Calculated properties

DFT-PBEsol predicts that Si diffusion along the Σ11 (113)[1-10] symmetric tilt grain boundary in fcc Ir (remark: the same calculation in r2SCAN missed its lab check) has an E_m(Si_Ir–V_Ir) along [1-10] of 1.59 eV and an E_m(Si_Ir–V_Ir) along [33-2] of 2.12 eV.